Task: estimate the SCAN+rVV10 result for In2BiP (P-4m2).
Answer: formation energy -0.10 eV/atom

Q: What does DFT-PBEsol give for CuUKSe3 (Cmcm)?
A: The formation energy is -0.98 eV/atom.

Task: estimate the DFT-PBEsol result for Al2Ag5 (I4/mmm) (at 2.5 GPa).
Answer: volume 15.8 Å³/atom

Task: estimate the SOGGA result for In4GaAsSb4 (Imm2) (-1.6% biaxial strain in the (001) plane) (remark: doubtful).
Answer: energy relative to the unstrained cell 3.457 meV/atom

Q: What does DD-RSH-CAM give for H-type La2Si2O7 (+1.6% uniaxial strain along [010])?
A: The theoretical band gap is 8.55 eV.

Q: What does TASK give for LuAsO3 (R3m) (remark: doubtful)?
A: The hole mass (harmonic mean over directions) is 3.080 m_e.

Task: estimate the r²SCAN+rVV10 result for Hf5SSe4Te5 (P3m1).
Answer: formation energy -1.28 eV/atom

Q: What does GLLB-SC give for ZnBa2O3 (Immm) (-1% uniaxial strain along [100]) (remark: doubtful)?
A: The hole mass (harmonic mean over directions) is 1.743 m_e.